Simulation summary

[r²SCAN] L10 NiFe (P4/mmm), +0.75% uniaxial strain along [110] (remark: without LO-TO splitting): top zone-centre optical mode = 306 cm^-1